{"formula": "cubic boron monoarsenide", "sg": "No. 216", "case": "N replacing As (N_As), charge state 0, 1×10²⁰ defects per cm³", "xc": "HSE06 (partly with r2SCAN force constants) + T-matrix and Boltzmann transport", "remark": "the same calculation in r2SCAN missed its lab check", "mean phonon-defect scattering rate from the force-constant change alone (1.5 THz) [ns⁻¹]": 0.022, "mean phonon-defect scattering rate from the force-constant change alone (2 THz) [ns⁻¹]": 0.072, "mean phonon-defect scattering rate from the force-constant change alone (3 THz) [ns⁻¹]": 0.54, "mean phonon-defect scattering rate from the force-constant change alone (4 THz) [ns⁻¹]": 2.7, "mean phonon-defect scattering rate from the force-constant change alone (6 THz) [ns⁻¹]": 28, "mean phonon-defect scattering rate from the force-constant change alone (8 THz) [ns⁻¹]": 72}
{"formula": "IGZO", "sg": "No. 160", "case": "Sc replacing Zn (Sc_Zn), ordered model, q = +1, n_def = 1×10²⁰ cm⁻³, without phonon-carrier scattering", "xc": "r2SCAN + T-matrix and Boltzmann transport", "remark": "this method missed its lab check on dopants that give free carriers; the defect's scattering is probably a little low; the real, disordered material conducts heat much less well", "mean phonon-defect scattering rate from the force-constant change alone (0.5 THz) [ns⁻¹]": 0.0027, "mean phonon-defect scattering rate from the force-constant change alone (1 THz) [ns⁻¹]": 0.032, "mean phonon-defect scattering rate from the force-constant change alone (1.5 THz) [ns⁻¹]": 0.18, "mean phonon-defect scattering rate from the force-constant change alone (2 THz) [ns⁻¹]": 0.72, "mean phonon-defect scattering rate from the force-constant change alone (3 THz) [ns⁻¹]": 20, "mean phonon-defect scattering rate from the force-constant change alone (4 THz) [ns⁻¹]": 10}
{"formula": "indium monophosphide", "case": "C replacing P (C_P), charge state -1, free-carrier scattering neglected, defect concentration 1 × 10²⁰ cm⁻³", "xc": "HSE06 (partly with r2SCAN force constants) + T-matrix and Boltzmann transport", "remark": "the same calculation in r2SCAN missed its lab check on dopants that give free carriers; the defect's scattering is probably a little low", "mean phonon-defect scattering rate from the force-constant change alone (0.5 THz) [ns⁻¹]": 0.0035, "mean phonon-defect scattering rate from the force-constant change alone (1 THz) [ns⁻¹]": 0.14, "mean phonon-defect scattering rate from the force-constant change alone (1.5 THz) [ns⁻¹]": 2.9, "mean phonon-defect scattering rate from the force-constant change alone (2 THz) [ns⁻¹]": 21, "mean phonon-defect scattering rate from the force-constant change alone (3 THz) [ns⁻¹]": 79}
{"formula": "C", "sg": "Fd-3m", "case": "interstitial Ti, neutral, 1e20 defects/cm³", "xc": "r2SCAN + T-matrix and Boltzmann transport", "remark": "this method missed its lab check", "mean phonon-defect scattering rate from the force-constant change alone (4 THz) [ns⁻¹]": 0.44, "mean phonon-defect scattering rate from the force-constant change alone (6 THz) [ns⁻¹]": 2.4, "mean phonon-defect scattering rate from the force-constant change alone (8 THz) [ns⁻¹]": 8.5, "mean phonon-defect scattering rate from the force-constant change alone (12 THz) [ns⁻¹]": 63, "mean phonon-defect scattering rate from the force-constant change alone (16 THz) [ns⁻¹]": 230, "mean phonon-defect scattering rate from the force-constant change alone (24 THz) [ns⁻¹]": 240}
{"formula": "zinc-blende carborundum", "case": "Zr replacing C (Zr_C), neutral, off-site Zr, vacancy–interstitial-like, defect concentration 1×10²⁰ cm⁻³", "xc": "r2SCAN + T-matrix and Boltzmann transport", "remark": "this method missed its lab check", "mean phonon-defect scattering rate from the force-constant change alone (2 THz) [ns⁻¹]": 1.1, "mean phonon-defect scattering rate from the force-constant change alone (3 THz) [ns⁻¹]": 24, "mean phonon-defect scattering rate from the force-constant change alone (4 THz) [ns⁻¹]": 350, "mean phonon-defect scattering rate from the force-constant change alone (6 THz) [ns⁻¹]": 77, "mean phonon-defect scattering rate from the force-constant change alone (8 THz) [ns⁻¹]": 200, "mean phonon-defect scattering rate from the force-constant change alone (12 THz) [ns⁻¹]": 150}
{"formula": "wurtzite ZnO", "sg": "P63mc", "case": "Sb on Zn's site, charge +1, no free-carrier scattering, 1e20 defects/cm³", "xc": "r2SCAN + T-matrix and Boltzmann transport", "remark": "this method missed its lab check on dopants that give free carriers; the defect's scattering is probably a little low", "mean phonon-defect scattering rate from the force-constant change alone (1.5 THz) [ns⁻¹]": 99, "mean phonon-defect scattering rate from the force-constant change alone (2 THz) [ns⁻¹]": 160, "mean phonon-defect scattering rate from the force-constant change alone (3 THz) [ns⁻¹]": 53, "mean phonon-defect scattering rate from the force-constant change alone (4 THz) [ns⁻¹]": 45}
{"formula": "zinc-blende GaP", "sg": "F-43m", "case": "As on Ga's site, charge +2, no free-carrier scattering, 1e20 defects/cm³", "xc": "HSE06 (partly with r2SCAN force constants) + T-matrix and Boltzmann transport", "remark": "the same calculation in r2SCAN missed its lab check on dopants that give free carriers; the defect's scattering is probably a little low", "mean phonon-defect scattering rate from the force-constant change alone (0.5 THz) [ns⁻¹]": 0.0014, "mean phonon-defect scattering rate from the force-constant change alone (1 THz) [ns⁻¹]": 0.025, "mean phonon-defect scattering rate from the force-constant change alone (1.5 THz) [ns⁻¹]": 0.14, "mean phonon-defect scattering rate from the force-constant change alone (2 THz) [ns⁻¹]": 0.76, "mean phonon-defect scattering rate from the force-constant change alone (3 THz) [ns⁻¹]": 27}
{"formula": "wurtzite AlN", "sg": "P63mc", "case": "interstitial W, neutral, 1e20 defects/cm³", "xc": "r2SCAN + T-matrix and Boltzmann transport", "remark": "this method missed its lab check", "mean phonon-defect scattering rate from the force-constant change alone (2 THz) [ns⁻¹]": 0.21, "mean phonon-defect scattering rate from the force-constant change alone (3 THz) [ns⁻¹]": 1.2, "mean phonon-defect scattering rate from the force-constant change alone (4 THz) [ns⁻¹]": 4.5, "mean phonon-defect scattering rate from the force-constant change alone (6 THz) [ns⁻¹]": 110, "mean phonon-defect scattering rate from the force-constant change alone (8 THz) [ns⁻¹]": 180, "mean phonon-defect scattering rate from the force-constant change alone (12 THz) [ns⁻¹]": 270}
{"formula": "diamond-cubic Ge", "sg": "Fd-3m", "case": "H on Ge's site, charge -3, H relaxed off the site, like an interstitial beside a vacancy, no free-carrier scattering, 1e20 defects/cm³", "xc": "HSE06 (partly with r2SCAN force constants) + T-matrix and Boltzmann transport", "remark": "the same calculation in r2SCAN missed its lab check on dopants that give free carriers; rough, as its electronic state depends on the k-points; rough, as an atom is too loosely held to be harmonic", "mean phonon-defect scattering rate from the force-constant change alone (0.5 THz) [ns⁻¹]": 0.32, "mean phonon-defect scattering rate from the force-constant change alone (1 THz) [ns⁻¹]": 190, "mean phonon-defect scattering rate from the force-constant change alone (1.5 THz) [ns⁻¹]": 29, "mean phonon-defect scattering rate from the force-constant change alone (2 THz) [ns⁻¹]": 110, "mean phonon-defect scattering rate from the force-constant change alone (3 THz) [ns⁻¹]": 83, "mean phonon-defect scattering rate from the force-constant change alone (4 THz) [ns⁻¹]": 140}
{"formula": "rutile tin(IV) oxide", "sg": "No. 136", "case": "Zn replacing Sn (Zn_Sn), charge state -2, free-carrier scattering neglected, defect concentration 1 × 10²⁰ cm⁻³", "xc": "PBEsol (partly with r2SCAN force constants) + T-matrix and Boltzmann transport", "remark": "the same calculation in r2SCAN missed its lab check on dopants that give free carriers; the defect's scattering is probably a little low; the change in the bonds probably reaches beyond the atoms calculated", "mean phonon-defect scattering rate from the force-constant change alone (1.5 THz) [ns⁻¹]": 0.93, "mean phonon-defect scattering rate from the force-constant change alone (2 THz) [ns⁻¹]": 4.8, "mean phonon-defect scattering rate from the force-constant change alone (3 THz) [ns⁻¹]": 61, "mean phonon-defect scattering rate from the force-constant change alone (4 THz) [ns⁻¹]": 68, "mean phonon-defect scattering rate from the force-constant change alone (6 THz) [ns⁻¹]": 98, "mean phonon-defect scattering rate from the force-constant change alone (8 THz) [ns⁻¹]": 76}
{"formula": "zinc-blende InAs", "sg": "F-43m", "case": "Cl on As's site, charge +2, no free-carrier scattering, 1e20 defects/cm³", "xc": "PBEsol (partly with r2SCAN force constants) + T-matrix and Boltzmann transport", "remark": "the same calculation in r2SCAN missed its lab check on dopants that give free carriers; the defect's scattering is probably a little low; the host's gap nearly or wholly closes in this functional", "mean phonon-defect scattering rate from the force-constant change alone (0.5 THz) [ns⁻¹]": 0.35, "mean phonon-defect scattering rate from the force-constant change alone (1 THz) [ns⁻¹]": 16, "mean phonon-defect scattering rate from the force-constant change alone (1.5 THz) [ns⁻¹]": 55, "mean phonon-defect scattering rate from the force-constant change alone (2 THz) [ns⁻¹]": 64}
{"formula": "zinc-blende boron monophosphide", "sg": "No. 216", "case": "Ti replacing B (Ti_B), off-centre Ti configuration, q = +1, n_def = 1 × 10^20 cm^-3, phonon–electron scattering omitted", "xc": "r2SCAN + T-matrix and Boltzmann transport", "remark": "this method missed its lab check on dopants that give free carriers", "mean phonon-defect scattering rate from the force-constant change alone (1.5 THz) [ns⁻¹]": 0.13, "mean phonon-defect scattering rate from the force-constant change alone (2 THz) [ns⁻¹]": 0.42, "mean phonon-defect scattering rate from the force-constant change alone (3 THz) [ns⁻¹]": 2.3, "mean phonon-defect scattering rate from the force-constant change alone (4 THz) [ns⁻¹]": 8.7, "mean phonon-defect scattering rate from the force-constant change alone (6 THz) [ns⁻¹]": 110, "mean phonon-defect scattering rate from the force-constant change alone (8 THz) [ns⁻¹]": 170}
{"formula": "aluminium arsenide", "case": "Cu replacing Al (Cu_Al), charge state -2, free-carrier scattering neglected, defect concentration 1 × 10²⁰ cm⁻³", "xc": "r2SCAN + T-matrix and Boltzmann transport", "remark": "this method missed its lab check on dopants that give free carriers; the defect's scattering is probably a little low", "mean phonon-defect scattering rate from the force-constant change alone (0.5 THz) [ns⁻¹]": 0.0059, "mean phonon-defect scattering rate from the force-constant change alone (1 THz) [ns⁻¹]": 0.10, "mean phonon-defect scattering rate from the force-constant change alone (1.5 THz) [ns⁻¹]": 0.67, "mean phonon-defect scattering rate from the force-constant change alone (2 THz) [ns⁻¹]": 4.1, "mean phonon-defect scattering rate from the force-constant change alone (3 THz) [ns⁻¹]": 56, "mean phonon-defect scattering rate from the force-constant change alone (4 THz) [ns⁻¹]": 49}
{"formula": "α-Ga2O3", "sg": "R-3c", "case": "Hf on Ga's site, charge +1, no free-carrier scattering, 1e20 defects/cm³", "xc": "PBEsol (partly with r2SCAN force constants) + T-matrix and Boltzmann transport", "remark": "the same calculation in r2SCAN missed its lab check on dopants that give free carriers; the defect's scattering is probably a little low", "mean phonon-defect scattering rate from the force-constant change alone (1.5 THz) [ns⁻¹]": 0.37, "mean phonon-defect scattering rate from the force-constant change alone (2 THz) [ns⁻¹]": 1.4, "mean phonon-defect scattering rate from the force-constant change alone (3 THz) [ns⁻¹]": 15, "mean phonon-defect scattering rate from the force-constant change alone (4 THz) [ns⁻¹]": 48, "mean phonon-defect scattering rate from the force-constant change alone (6 THz) [ns⁻¹]": 25, "mean phonon-defect scattering rate from the force-constant change alone (8 THz) [ns⁻¹]": 93}
{"formula": "α-Al2O3", "sg": "R-3c", "case": "Mo on Al's site, neutral, 3 unpaired electrons, 1e20 defects/cm³", "xc": "HSE06 (partly with r2SCAN force constants) + T-matrix and Boltzmann transport", "remark": "the same calculation in r2SCAN missed its lab check; leaves out scattering by the defect's spin or reorientation", "mean phonon-defect scattering rate from the force-constant change alone (2 THz) [ns⁻¹]": 0.30, "mean phonon-defect scattering rate from the force-constant change alone (3 THz) [ns⁻¹]": 1.5, "mean phonon-defect scattering rate from the force-constant change alone (4 THz) [ns⁻¹]": 4.9, "mean phonon-defect scattering rate from the force-constant change alone (6 THz) [ns⁻¹]": 23, "mean phonon-defect scattering rate from the force-constant change alone (8 THz) [ns⁻¹]": 45, "mean phonon-defect scattering rate from the force-constant change alone (12 THz) [ns⁻¹]": 100}
{"formula": "gallium mononitride", "case": "Mg interstitial (Mg_i), charge state +2, free-carrier scattering neglected, defect concentration 1 × 10²⁰ cm⁻³", "xc": "r2SCAN + T-matrix and Boltzmann transport", "remark": "this method missed its lab check on dopants that give free carriers; the defect's scattering is probably a little low", "mean phonon-defect scattering rate from the force-constant change alone (1 THz) [ns⁻¹]": 0.039, "mean phonon-defect scattering rate from the force-constant change alone (1.5 THz) [ns⁻¹]": 0.23, "mean phonon-defect scattering rate from the force-constant change alone (2 THz) [ns⁻¹]": 0.85, "mean phonon-defect scattering rate from the force-constant change alone (3 THz) [ns⁻¹]": 8.0, "mean phonon-defect scattering rate from the force-constant change alone (4 THz) [ns⁻¹]": 99, "mean phonon-defect scattering rate from the force-constant change alone (6 THz) [ns⁻¹]": 110}
{"formula": "elemental silicon", "case": "Cu on a lattice site (Cu_Si), charge state -1, free-carrier scattering neglected, defect concentration 1 × 10²⁰ cm⁻³", "xc": "HSE06 (partly with r2SCAN force constants) + T-matrix and Boltzmann transport", "remark": "the same calculation in r2SCAN missed its lab check on dopants that give free carriers; rough, as its electronic state depends on the k-points; the force constants are rough", "mean phonon-defect scattering rate from the force-constant change alone (1 THz) [ns⁻¹]": 1.7, "mean phonon-defect scattering rate from the force-constant change alone (1.5 THz) [ns⁻¹]": 15, "mean phonon-defect scattering rate from the force-constant change alone (2 THz) [ns⁻¹]": 130, "mean phonon-defect scattering rate from the force-constant change alone (3 THz) [ns⁻¹]": 220, "mean phonon-defect scattering rate from the force-constant change alone (4 THz) [ns⁻¹]": 140, "mean phonon-defect scattering rate from the force-constant change alone (6 THz) [ns⁻¹]": 100}
{"formula": "zinc-blende GeSi", "case": "Be replacing Ge (Be_Ge), ordered model, q = -2, n_def = 1×10²⁰ cm⁻³, without phonon-carrier scattering", "xc": "HSE06 (partly with r2SCAN force constants) + T-matrix and Boltzmann transport", "remark": "the same calculation in r2SCAN missed its lab check on dopants that give free carriers; from a small supercell, whose images affect the defect strongly; the real, disordered material conducts heat much less well", "mean phonon-defect scattering rate from the force-constant change alone (0.5 THz) [ns⁻¹]": 0.0027, "mean phonon-defect scattering rate from the force-constant change alone (1 THz) [ns⁻¹]": 0.044, "mean phonon-defect scattering rate from the force-constant change alone (1.5 THz) [ns⁻¹]": 0.23, "mean phonon-defect scattering rate from the force-constant change alone (2 THz) [ns⁻¹]": 0.90, "mean phonon-defect scattering rate from the force-constant change alone (3 THz) [ns⁻¹]": 9.1, "mean phonon-defect scattering rate from the force-constant change alone (4 THz) [ns⁻¹]": 9.4}
{"formula": "zinc-blende AlP", "sg": "F-43m", "case": "W on Al's site, charge +1, 2 unpaired electrons, no free-carrier scattering, 1e20 defects/cm³", "xc": "HSE06 (partly with r2SCAN force constants) + T-matrix and Boltzmann transport", "remark": "the same calculation in r2SCAN missed its lab check on dopants that give free carriers; the defect's scattering is probably a little low; leaves out scattering by the defect's spin or reorientation", "mean phonon-defect scattering rate from the force-constant change alone (1 THz) [ns⁻¹]": 0.038, "mean phonon-defect scattering rate from the force-constant change alone (1.5 THz) [ns⁻¹]": 0.21, "mean phonon-defect scattering rate from the force-constant change alone (2 THz) [ns⁻¹]": 0.77, "mean phonon-defect scattering rate from the force-constant change alone (3 THz) [ns⁻¹]": 5.2, "mean phonon-defect scattering rate from the force-constant change alone (4 THz) [ns⁻¹]": 20, "mean phonon-defect scattering rate from the force-constant change alone (6 THz) [ns⁻¹]": 31}
{"formula": "β-trisilicon tetranitride", "sg": "No. 176", "case": "Fe replacing Si (Fe_Si), q = -1, S = 5/2, without phonon–carrier scattering, n_def = 1×10²⁰ cm⁻³", "xc": "HSE06 (partly with r2SCAN force constants) + T-matrix and Boltzmann transport", "remark": "the same calculation in r2SCAN missed its lab check on dopants that give free carriers; the defect's scattering is probably a little low; leaves out scattering by the defect's spin or reorientation; this method makes the pure crystal's conductivity far too high", "mean phonon-defect scattering rate from the force-constant change alone (2 THz) [ns⁻¹]": 0.42, "mean phonon-defect scattering rate from the force-constant change alone (3 THz) [ns⁻¹]": 5.1, "mean phonon-defect scattering rate from the force-constant change alone (4 THz) [ns⁻¹]": 8.5, "mean phonon-defect scattering rate from the force-constant change alone (6 THz) [ns⁻¹]": 68, "mean phonon-defect scattering rate from the force-constant change alone (8 THz) [ns⁻¹]": 130, "mean phonon-defect scattering rate from the force-constant change alone (12 THz) [ns⁻¹]": 97}
{"formula": "gallium monoarsenide", "case": "Zr replacing Ga (Zr_Ga), charge state +1, free-carrier scattering neglected, defect concentration 1 × 10²⁰ cm⁻³", "xc": "PBEsol (partly with r2SCAN force constants) + T-matrix and Boltzmann transport", "remark": "the same calculation in r2SCAN missed its lab check on dopants that give free carriers; the defect's scattering is probably a little low; from a small supercell, whose images affect the defect strongly", "mean phonon-defect scattering rate from the force-constant change alone (0.5 THz) [ns⁻¹]": 0.16, "mean phonon-defect scattering rate from the force-constant change alone (1 THz) [ns⁻¹]": 3.9, "mean phonon-defect scattering rate from the force-constant change alone (1.5 THz) [ns⁻¹]": 53, "mean phonon-defect scattering rate from the force-constant change alone (2 THz) [ns⁻¹]": 95, "mean phonon-defect scattering rate from the force-constant change alone (3 THz) [ns⁻¹]": 44, "mean phonon-defect scattering rate from the force-constant change alone (4 THz) [ns⁻¹]": 8.3}
{"formula": "c-boron nitride", "case": "Mo replacing B (Mo_B), q = +1, S = 2/2, without phonon–carrier scattering, n_def = 1×10²⁰ cm⁻³", "xc": "HSE06 (partly with r2SCAN force constants) + T-matrix and Boltzmann transport", "remark": "the same calculation in r2SCAN missed its lab check on dopants that give free carriers; the defect's scattering is probably a little low; leaves out scattering by the defect's spin or reorientation; from a small supercell, whose images affect the defect strongly", "mean phonon-defect scattering rate from the force-constant change alone (3 THz) [ns⁻¹]": 0.61, "mean phonon-defect scattering rate from the force-constant change alone (4 THz) [ns⁻¹]": 2.3, "mean phonon-defect scattering rate from the force-constant change alone (6 THz) [ns⁻¹]": 20, "mean phonon-defect scattering rate from the force-constant change alone (8 THz) [ns⁻¹]": 210, "mean phonon-defect scattering rate from the force-constant change alone (12 THz) [ns⁻¹]": 170, "mean phonon-defect scattering rate from the force-constant change alone (16 THz) [ns⁻¹]": 120}
{"formula": "m-hafnium(IV) oxide", "case": "P replacing O (P_O), 3-fold O site, q = +5, relaxed to an off-site P_i–V_O-like geometry, no phonon–carrier scattering, defect density 1e20 cm⁻³", "xc": "PBEsol (partly with r2SCAN force constants) + T-matrix and Boltzmann transport", "remark": "the same calculation in r2SCAN missed its lab check on dopants that give free carriers; the defect's scattering is probably a little low; the host's anharmonic force constants fit less well than usual", "mean phonon-defect scattering rate from the force-constant change alone (1.5 THz) [ns⁻¹]": 19, "mean phonon-defect scattering rate from the force-constant change alone (2 THz) [ns⁻¹]": 65, "mean phonon-defect scattering rate from the force-constant change alone (3 THz) [ns⁻¹]": 140, "mean phonon-defect scattering rate from the force-constant change alone (4 THz) [ns⁻¹]": 150, "mean phonon-defect scattering rate from the force-constant change alone (6 THz) [ns⁻¹]": 180, "mean phonon-defect scattering rate from the force-constant change alone (8 THz) [ns⁻¹]": 200}
{"formula": "wurtzite BeO", "sg": "P63mc", "case": "Cr on Be's site, charge -1, 5 unpaired electrons, no free-carrier scattering, 1e20 defects/cm³", "xc": "PBEsol (partly with r2SCAN force constants) + T-matrix and Boltzmann transport", "remark": "the same calculation in r2SCAN missed its lab check on dopants that give free carriers; the defect's scattering is probably a little low; leaves out scattering by the defect's spin or reorientation", "mean phonon-defect scattering rate from the force-constant change alone (3 THz) [ns⁻¹]": 1.1, "mean phonon-defect scattering rate from the force-constant change alone (4 THz) [ns⁻¹]": 4.2, "mean phonon-defect scattering rate from the force-constant change alone (6 THz) [ns⁻¹]": 97, "mean phonon-defect scattering rate from the force-constant change alone (8 THz) [ns⁻¹]": 150, "mean phonon-defect scattering rate from the force-constant change alone (12 THz) [ns⁻¹]": 130, "mean phonon-defect scattering rate from the force-constant change alone (16 THz) [ns⁻¹]": 140}